Simulation summary

MACE-MPA-0+D3(BJ) (machine-learned potential) predicts that cubic lead titanium fluoride (PbTiF6) (space group Fm-3m, no. 225) (under uniaxial strain of +1.5% in the [001] direction) has a cell volume per atom of 21.0 A^3/atom. DFT-PBEsol gives hexagonal gallium aluminum nitride (GaAl2N3) (space group P63mc, no. 186) (pressurized to 12 GPa) a cell volume per atom of 10.2 A^3/atom.